1. U2PN2 (space group No. 164), (10-11) facet, 8.7 Å thick layer: r²SCAN magnetic moment 0.60 μB/atom
2. ScInTe2 (space group R-3m): GGA-PBEsol formation energy -0.84 eV/atom
3. SnPt5P (space group No. 123): r2SCAN+SOC density of states within about 0.4 eV of the Fermi level 0.361 states/eV per atom
4. NbZr2HfN4 (space group No. 160), (11-20) facet, 6.4 Å thick layer: GGA-PBEsol calculated band gap 0.00 eV
5. Mo2Nb2TaSi10 (space group No. 69), neutral v_Si (next to 2 Mo, 5 Si and 3 Ta), 45-atom supercell: HSE06 density of states within about 0.4 eV of the Fermi level 0.274 states/eV per atom
6. Zn4Sc2MgCa (space group No. 166), neutral Sc_Zn (next to 3 Ca, 1 Mg, 4 Sc and 6 Zn), 32 atoms per supercell, pure elements as reference: GGA-PBEsol formation energy 1.40 eV
7. TaNbSn2S4Se4 (space group P-1): r2SCAN+D3(BJ) density of states within about 0.4 eV of the Fermi level 0.340 states/eV per atom
8. AuSc3O6 (space group No. 2), (100) facet, 12.7 Å thick layer: r2SCAN+D3(BJ) calculated smallest direct gap 2.476 eV
9. AgSrSi (space group No. 194), neutral Ag_Si, 24 atoms per supercell, pure elements as reference: rev-vdW-DF2 (remark: doubtful: it includes the strain energy of another functional's geometry) formation energy 0.24 eV
10. Ni7RhYMg3 (space group No. 8), Cd_Mg (next to 1 Mg, 9 Ni, 3 Rh and 3 Y), sublattice concentration 1/9: optB88-vdW (remark: doubtful: it includes the strain energy of another functional's geometry) substitution energy 0.49 eV
11. Zn2AgMg4Sr (space group No. 166), Au_Ag, sublattice concentration 1/4: r²SCAN (remark: doubtful) lattice constant c 29.32 Å
12. cubic rubidium magnesium chloride, Sb_Mg, sublattice concentration 1/7: HISS (remark: doubtful: the run may have ended in a false, metastable or unconverged electronic or spin state) calculated widest gap near the Fermi level 4.080 eV, calculated gap between filled and empty levels 0.000 eV, largest spin moment on one atom 0.458 μB